First-principles data

PBEsol on HSE06 geometries gives a complex of iron in an interstitial position and hydrogen in an interstitial position in diamond cubic Si (charge +1, spin 1, about Cs symmetry, nucleus: Si with 4 Si at 2.35 to 2.38 Å and 1 Fe at 2.83 Å, 2.83 Å from the atom with the most spin, mean of 2 alike) (remark: the isotropic part lacks core polarization) a ²⁹Si isotropic hf coupling (Axx + Ayy + Azz)/3 of -7.63 MHz and a ²⁹Si anisotropic HFCC A_aniso (A∥ = A_iso + 2A_aniso) of -1.20 MHz.

DD-PBE0 on HSE06 geometries predicts that a complex of a nitrogen substitutional on carbon and a phosphorus substitutional on carbon in 4H-CSi (4H polytype, charge +1, spin 1/2, on the hexagonal site of C and the hexagonal site of C, about C1 symmetry, nucleus: Si with 4 C at 1.87 to 1.89 Å, 2.76 Å from the atom with the most spin) (remark: sensitive to the k-mesh; the isotropic part lacks core polarization) has a ²⁹Si isotropic hf coupling (Axx + Ayy + Azz)/3 of -28.1 MHz and a ²⁹Si anisotropic HFCC A_aniso (A∥ = A_iso + 2A_aniso) of -1.12 MHz.

PBEsol on HSE06 geometries predicts that an oxygen self-interstitial in low quartz (O2Si) (charge +1, spin 1/2, about C1 symmetry, nucleus: Si with 4 O at 1.57 to 1.78 Å, 1.78 Å from the atom with the most spin) (remark: the isotropic part lacks core polarization) has a ²⁹Si isotropic hf coupling (Axx + Ayy + Azz)/3 of 11.6 MHz and a ²⁹Si anisotropic HFCC A_aniso (A∥ = A_iso + 2A_aniso) of -0.67 MHz.

DD-PBE0 on HSE06 geometries predicts that titanium in an interstitial position in β-N4Si3 (P6_3/m) (charge 0, spin 1, about Ci symmetry, nucleus: Si with 4 N at 1.74 to 1.76 Å, 2.71 Å from the atom with the most spin, mean of 2 alike) (remark: this charge is never the stable one; the isotropic part lacks core polarization) has a ²⁹Si isotropic hf coupling (Axx + Ayy + Azz)/3 of 11.2 MHz and a ²⁹Si anisotropic HFCC A_aniso (A∥ = A_iso + 2A_aniso) of 1.09 MHz.

HSE06 predicts that an oxygen divacancy in N2OSi2 (Cmc2_1) (charge +1, spin 1/2, about Cs symmetry, nucleus: Si with 1 O at 1.63 Å and 3 N at 1.72 to 1.75 Å, 2.99 Å from the atom with the most spin, mean of 2 alike) (remark: this charge is never the stable one; the isotropic part lacks core polarization) has a ²⁹Si isotropic hf coupling (Axx + Ayy + Azz)/3 of -7.56 MHz and a ²⁹Si anisotropic HFCC A_aniso (A∥ = A_iso + 2A_aniso) of -0.90 MHz.